DFT results

a-MgSiO3, one He atom, at one cell's bottleneck, in a ring of 3 Mg, 1 Si and 4 O atoms, centred 2.02 Å from the nearest atom of the undisturbed glass, closest contact He to O 2.15 Å, at the transition state
functional: r2SCAN+rVV10
remark: a learned potential made the glass
QTAIM charge of He: -0.04 e
maximum atomic displacement of the glass: 0.14 Å
strain energy of the glass network: 0.09 eV

a-Hf2Si2O5N2, one He atom, at one cell's bottleneck, in a ring of 2 Hf, 2 Si, 1 N and 3 O atoms, centred 1.87 Å from the nearest atom of the undisturbed glass, closest contact He to O 2.06 Å, at the transition state
functional: r2SCAN+rVV10
remark: a learned potential made the glass
QTAIM charge of He: -0.05 e
maximum atomic displacement of the glass: 0.22 Å
strain energy of the glass network: 0.23 eV

TiAl3 (titanium trialuminide) (I4/mmm), He_i migration, rate-limiting transition state for 3D diffusion, He with 2 Ti and 4 Al neighbors
functional: DFT (r2SCAN)
net Bader charge of helium: -0.26 e
Bader atomic volume of helium: 4.6 Å³

a-As2Se3, one He atom, at rest in the deepest energy well of a single cell, centered 2.81 Å from the closest atom of the undisturbed matrix, with a closest contact of 3.12 Å between He and Se
functional: r2SCAN+rVV10
remark: a learned potential made the glass
QTAIM charge of He: -0.03 e
maximum atomic displacement of the glass: 0.42 Å
strain energy of the glass network: 0.02 eV

Mo3Al (Pm-3n), one He atom captured by the Al monovacancy, He in 12-fold Mo coordination
functional: DFT (r2SCAN)
net Bader charge of helium: -0.13 e
Bader atomic volume of helium: 5.1 Å³

an extra He atom in amorphous WN, in one cell, at the highest saddle of the easiest endless path, with nearby atoms N 1.97, N 2.00, N 2.01, N 2.10, W 2.16, W 2.44, W 2.51, W 2.72 Å away
functional: DFT (r2SCAN)
remark: a learned potential made the glass
QTAIM charge on He: -0.07 e
estimated helium partial volume v_He: 5.7 Å³
maximum host-atom displacement (N atom): 0.41 Å

a-CaMgSi2O6, one He atom, at one cell's bottleneck, in a ring of 1 Ca, 2 Mg, 3 Si and 6 O atoms, centred 1.65 Å from the nearest atom of the undisturbed glass, closest contact He to Ca 2.12 Å, at the transition state
functional: r2SCAN+rVV10
remark: a learned potential made the glass; bonds of the glass change
QTAIM charge of He: -0.03 e
maximum atomic displacement of the glass: 0.70 Å
strain energy of the glass network: 0.29 eV

amorphous SnO2, one He atom, at one cell's bottleneck, in a ring of 5 Sn and 5 O atoms, centred 1.83 Å from the nearest atom of the undisturbed glass, closest contact He to O 2.13 Å, at the transition state
functional: r2SCAN+rVV10
remark: a learned potential made the glass
QTAIM charge of He: -0.04 e
maximum atomic displacement of the glass: 0.34 Å
strain energy of the glass network: 0.24 eV

ScAl (Pm-3m), He_i migration, rate-limiting transition state for 3D diffusion, He with 1 Sc and 1 Al neighbors
functional: DFT (r2SCAN)
net Bader charge of helium: -0.17 e
Bader atomic volume of helium: 5.2 Å³

an extra He atom in amorphous Ti37Al27C36, in one cell, at the most stable site, with nearby atoms Ti 1.99, C 2.57, C 2.63 Å away
functional: DFT (r2SCAN)
remark: a most stable site has a host atom moved to another place, and a lower one may have been missed; a learned potential made the glass
QTAIM charge on He: -0.10 e
estimated helium partial volume v_He: 7.3 Å³
maximum host-atom displacement (Al atom): 3.27 Å